a neutral Y atom interacting with a neutral Sn atom in vacuum (in the lowest electronic state located) was studied in scalar-relativistic r2SCAN, where its E_HOMO at R = 2.2 Å equals -3.93 eV, its E_HOMO at R = 2.4 Å equals -4.06 eV and its E_HOMO at R = 2.6 Å equals -3.83 eV.
Within PBEsol + Boltzmann transport with a constant relaxation time, hexagonal RuHfSi (space group P-62m) (relaxed using the r2SCAN functional) (remark: the same calculation in r2SCAN missed its lab check on Hall coefficients for a constant mean free path; so anisotropic that a polycrystal's value can lie far from the mean) is found to have a weak-field ordinary Hall coefficient at 295 K with the magnetic field along the a axis of -0.820 ×10⁻¹⁰ m³/C, a low-field ordinary Hall coefficient RH at 295 K for B ∥ c of -8.07 ×10⁻¹⁰ m³/C and an orientation-averaged normal Hall coefficient at 295 K (low field, negative for n-type conduction) of -3.24 ×10⁻¹⁰ m³/C.
HCO* → CH* + O* on Ru(10-15) was studied in harmonic transition-state theory on optB88-vdW//rev-vdW-DF2 (remark: the same calculation in rev-vdW-DF2 missed its lab check on barriers), where its log10 of the rate constant of the forward reaction in s⁻¹ at 200 °C equals 8.1, its log10 of the rate constant of the forward reaction in s⁻¹ at 300 °C equals 9.0, its log10 of the rate constant of the forward reaction in s⁻¹ at 400 °C equals 9.6 and its 300 °C reverse rate constant per site at unit coverages, log10(k/s⁻¹) equals -0.1.
Within ωB97M-V with measured sublimation enthalpies and rev-vdW-DF2's formation energy of the solid, the reaction RuH2(PF3)4(g) + 18 AlH3(N(CH3)3)(g) → RuAl6(s) + 12 AlH2F(g) + 18 N(CH3)3(g) + 10 H2(g) + 4 PH3(g) (remark: this method missed its lab check) is found to have a reaction enthalpy ΔH at T = 298 K of 2.10 eV.
Within r2SCAN+rVV10, the reaction Al-O + H2O → Al-OH + H-O of one molecule with one Al-O bond in amorphous Al2SiO5 network (bond selected as typical, Al–O distance 1.81 Å, first shell of 4 O for the attacked Al and 3 Al for the leaving O, Al–O–Al angles involving the bond 110°, 115°) (remark: barely checked against measurements; a learned potential made the glass; other bonds change too; probably about 0.2 eV too low, to judge by coupled cluster on molecules; the search is unsure in glasses with a metal; includes the molecule's move from another atom, where it may react more easily; the attacked bond doesn't fully break) is found to have a transition-state energy above the molecule's lowest state beside the bond of 2.12 eV.
the gas-phase dissociation AlMe2(CH2Ph) → AlMe(CH2Ph) + CH3 was studied in r2SCAN-D4//ωB97X-D3(BJ) (remark: not checked against measurements), where its dissociation energy at 0 K equals 3.26 eV.
Within LAK, substitutional Al_Si in the a-SiO2-based stack between Mo(110) electrodes, O excess 1.8 nm⁻² (interface #1, 6.6 Å from the electrode's outermost atomic layer, in amorphous SiO2, CN = 4 (O), 8.9×10¹³/cm²) (remark: one site in one model; includes a wider rearrangement of the stack; a lone defect's would differ; not checked against measurements) is found to have a formation energy at the electrode's Fermi level (against fcc Al and Si) of -0.82 eV.
F on O's site next to Li on Zn's site in InGaZnO4 (space group P2/m) (with its cations ordered, in its lowest form at each charge) was studied in DD-r2SCAN (remark: not checked against measurements), where its (2+/+) thermodynamic transition level above the valence band edge equals 0.67 eV, its pressure coefficient of ε(+2/+1) − EV equals -28 meV/GPa and its pressure dependence of the (+2/+1) level depth below EC, d(EC − ET)/dP equals 51 meV/GPa.
Within harmonic transition-state theory on r2SCAN+rVV10//rev-vdW-DF2, the reaction Al(CH3CH(CH2)CH3)3* + RhCl(CO)2* → Al(CH3CH(CH2)CH3)3Cl* + Rh(CO)2* on Al/Rh-terminated RhAl(110) (remark: the same calculation in rev-vdW-DF2 missed its lab check on barriers; only an estimate, as no saddle converged) is found to have a log₁₀(k1/s⁻¹), forward step, per site with θ = 1 for each adsorbed reactant, T = 200 °C of -1.8, a log₁₀(k1/s⁻¹), forward step, per site with θ = 1 for each adsorbed reactant, T = 300 °C of 0.8, a log₁₀(k1/s⁻¹), forward step, per site with θ = 1 for each adsorbed reactant, T = 400 °C of 2.7 and a 300 °C reverse rate constant per site at unit coverages, log10(k/s⁻¹) of -2.1.
Within PBE0-D3(BJ)//ωB97X-D3(BJ), the gas-phase reaction HN(CH3)2 + cyclo[OSiH2OSiH2] → CH3N(CH3)SiH2OSiH2OH (second reactant: a molecular model of a siloxane ring of two Si; surface modeled: silica) (remark: not checked against measurements) is found to have an enthalpy of activation at 298 K (singlet pathway, from separated reactants) of -1.2 kJ/mol.
Within ωB97M-V//ωB97X-D3(BJ), the gas-phase ion-pair formation e⁻ + Hf(SiMe3)(OMe)3 → Hf(SiMe3)(OMe)2⁺ + OCH3⁻ + e⁻ (remark: not checked against measurements) is found to have a thermodynamic threshold (T = 0 K) of 9.64 eV.
antipolar orthorhombic (Pbca) Hf0.5Zr0.5O2 with Ti on 6.25% of the cation sites (clamped to the polar phase's (001) plane at -2% biaxial strain, in its own lowest orientation, one quasi-random Hf15Zr15Ti2O64 cell) was studied in r2SCAN+rVV10 (remark: not checked against measurements), where its shortest lattice parameter of the pseudocubic cell equals 4.918 Å, its pseudocubic lattice parameter bpc, with apc ≤ bpc ≤ cpc equals 5.138 Å and its max(apc, bpc, cpc) equals 5.225 Å.
Within HSE06 on r2SCAN+rVV10 geometries, a 5-layer stack of WS2 in AbA BcB CbC BcB CbC stacking (registry given bottom first, anions in caps) (remark: not checked against measurements) is found to have a theoretical electronic band gap of 1.7 eV.
the reaction AlH2(EtCp)* → AlH(EtCp)* + H* on Al/Co-terminated CoAl(110) was studied in rev-vdW-DF2 (remark: this method missed its lab check), where its Ea from the adsorbed reactant equals 0.05 eV and its saddle-point energy with respect to the gaseous reactant equals -3.90 eV.
A surface O atom (bonded to H and 2 Hf; donating an H bond to S; 0.1 Å above the adsorbate-free surface's top heavy atom) beside reacted H2S (split into SH (on Hf) and H (on O)) on bare monoclinic HfO2(001) (coverage 0.95 per nm²) was studied in PBEsol ΔSCF on r2SCAN+rVV10 geometries (remark: its lab check passed, but had no case like this; the surface is metastable, as it has a lower form; other products may be lower), where its O 1s core-electron binding energy (CEBE) from the adsorbate-free substrate's vacuum level on a scale anchored to one measured line equals 537.41 eV and its O 1s core-level shift with respect to the substrate line equals 1.22 eV.
Within scalar-relativistic CCSD(T), a neutral Al atom interacting with a neutral Sn atom in vacuum (collision: head-on, energy: CM frame, electronic state: lowest found) (remark: not checked against measurements) is found to have a minimum internuclear distance at a collision energy of 1000 eV of 0.536 Å.
the gas-phase dissociative electron attachment e⁻ + SbCl2I → SbCl2 + I⁻ was studied in PBE0-D3(BJ)//ωB97X-D3(BJ) (remark: not checked against measurements), where its thermodynamic threshold (T = 0 K) equals -0.77 eV.
Within r2SCAN+rVV10//rev-vdW-DF2, dissociation of adsorbed SiH2F2 into SiH2F* and F* on Si-terminated TaSi2(10-12) (remark: not checked against measurements) is found to have a reaction energy with each species adsorbed separately of 0.18 eV.
Within PBEsol (partly with r2SCAN force constants) + T-matrix and Boltzmann transport, Si incorporated on the As sublattice in zinc blende gallium monoarsenide (charge state -1, free-carrier scattering neglected, defect concentration 1 × 10²⁰ cm⁻³) (remark: the same calculation in r2SCAN missed its lab check on dopants that give free carriers) is found to have an avg. phonon-defect scattering rate (ΔM only, f = 0.5 THz) of 0.0059 ns⁻¹, an avg. phonon-defect scattering rate (ΔM only, f = 1 THz) of 0.11 ns⁻¹, an avg. phonon-defect scattering rate (ΔM only, f = 1.5 THz) of 0.75 ns⁻¹, an avg. phonon-defect scattering rate (ΔM only, f = 2 THz) of 4.1 ns⁻¹, an avg. phonon-defect scattering rate (ΔM only, f = 3 THz) of 15 ns⁻¹ and an avg. phonon-defect scattering rate (ΔM only, f = 4 THz) of 4.1 ns⁻¹.
The complex formed by F incorporated on the C sublattice and a vacancy on the Si sublattice in 4H-carborundum (4H polytype, charge -2, spin 1/2, on the hexagonal site of Si and the quasi-cubic site of C, about C1 symmetry, nucleus: Si with 4 C at 1.83 to 1.92 Å, 1.83 Å from the atom with the most spin) was studied in DD-PBE0 on HSE06 geometries (remark: the isotropic part lacks core polarization), where its ²⁹Si a_iso equals 27.8 MHz and its anisotropic ²⁹Si hyperfine constant b (A∥ = a + 2b) equals 0.80 MHz.
gaseous Mo(CO)5(N2)⁺ (doublet, cation of: pentacarbonyl(dinitrogen)molybdenum) was studied in ωB97X-D3(BJ), where its Hirshfeld charge on Mo equals 0.34 e, its minimum Hirshfeld charge on a single CO ligand equals 0.10 e, its most positive stockholder (Hirshfeld) charge on a single carbon monoxide ligand equals 0.11 e, its Hirshfeld charge on the dinitrogen ligand equals 0.15 e, its integrated spin density on the Mo atom (Hirshfeld partitioning) equals 0.70 and its min. Hirshfeld spin pop., single carbonyl ligand equals 0.04.
the uncharged aqueous species [MoF2(OH)2(H2O)2] (six-coordinate octahedral, total spin 1) was studied in B3LYP-D4/C-PCM with 12 explicit outer waters, where its average Mo–F bond length equals 1.994 Å, its average Mo–OH bond length equals 1.923 Å, its mean molybdenum–oxygen distance for inner-sphere water ligands equals 2.192 Å, its count of donated hydrogen bonds to outer-sphere water equals 5 and its number of solute–outer water hydrogen bonds with the solute as acceptor equals 4.
Within CCSD(T)//ωB97X-D3(BJ), electron-impact ion-pair formation from gas-phase SiFBrI giving SiFBr⁺ and I⁻ (remark: not checked against measurements) is found to have a thermodynamic threshold (T = 0 K) of 8.16 eV.
An O atom (neighbours Ga at 1.98 Å (which has 4 O), In at 2.13 Å (5 O), In at 2.24 Å (6 O), In at 2.25 Å (6 O); 2.62 Å from the defect) at an O vacancy holding two H (charge 0; as two H on metals; the missing O was bonded to 2 In and 2 Ga; nearest metals Ga at 2.1 Å, In at 2.1 Å, Ga at 2.2 Å, In at 2.5 Å and Ga at 3.3 Å) in amorphous In-Ga oxide (In:Ga = 3:1) was studied in r2SCAN ΔSCF (remark: not checked against measurements; a learned potential made the glass), where its O 1s core-level binding energy shift relative to the O average in the defect-free film equals 0.23 eV.
gaseous Ru(NH2) (name: amidoruthenium) was studied in B2GP-PLYP-D3(BJ)//ωB97X-D3(BJ) (remark: not checked against measurements), where its ionisation energy (vertical) equals 7.24 eV, its adiabatic ionization energy equals 7.25 eV and its EA_v equals 0.64 eV.
An O atom (bonded to 2 In and 1 Zn at 1.91 to 2.03 Å) in amorphous InGaZnO_x (In/Ga/Zn molar ratio 3/1/1) (quenched sample no. 1, free of defects) was studied in LAK on r2SCAN geometries (remark: such values missed their lab check; a learned potential made the glass), where its nuclear quadrupole coupling constant C_Q of ¹⁷O equals 3.79 MHz.
a neutral Na atom interacting with a neutral Hg atom in vacuum (vs. Ecm, classical scattering on the repulsive part of V(r), lowest state found) was studied in scalar-relativistic LDA (remark: not checked against measurements), where its elastic momentum-transfer cross section Qm at 100 eV equals 3.88 Å², its elastic momentum-transfer cross section Qm at 300 eV equals 2.31 Å², its elastic momentum-transfer cross section Qm at 1000 eV equals 1.19 Å² and its elastic momentum-transfer cross section Qm at 3000 eV equals 0.590 Å².
Within HSE06-D3//r2SCAN+rVV10, 2,2,6,6-tetramethyl-3,5-heptanedione (enol) adsorbed on amorphous SiO2 with 2.1 OSiMe3 and 2.1 OH per nm² (coverage 0.69 per nm², reacted: C12H23O2 (with CH3 from the surface, on Si)) (remark: not checked against measurements; one small patch, and a learned potential made the glass; the surface is metastable, as it has a lower form; other products may be lower) is found to have a reaction energy for chemisorption from the gas, with reaction at the surface (negative = exothermic) of -1.17 eV.
Within r2SCAN+rVV10, Co_4 on Si(111) terminated with 1 ML CH3, counted as one CH3 per top Si atom (remark: this method missed its lab check; reactions weren't searched for, so a lower one may exist) is found to have an energy of the configuration with broken surface bonds relative to the lowest-energy intact one of -1.22 eV.
Within ωB97X-D3(BJ), gaseous Ru(NH2)3 (name: triamidoruthenium) is found to have a zero-point energy correction of 2.128 eV.
the gas-phase insertion ZrCl4 + SiF2 → Zr(SiClF2)Cl3 was studied in PBE0-D3(BJ)//ωB97X-D3(BJ) (remark: the same calculation in ωB97M-V missed its lab check on transition metals' reaction enthalpies; the bond is only partly broken in the product), where its enthalpy of reaction at 298 K equals -41.8 kJ/mol.
An O atom (bonded to 1 In and 2 Ga; 1.74 Å from the defect) at interstitial H (charge -1; as a hydroxyl; nearest metals Ga at 2.3 Å, Ga at 2.6 Å, Ga at 2.7 Å, In at 2.8 Å and Ga at 3.1 Å) in non-crystalline In-Ga oxide of metal composition In:Ga = 1:2 was studied in LAK on r2SCAN geometries (remark: such values missed their lab check; a learned potential made the glass; metals trap two of the electrons, and in HSE06 such forms are almost never as stable as charge +1; includes a lasting rearrangement of the glass), where its nuclear quadrupole coupling constant C_Q of ¹⁷O equals 4.10 MHz.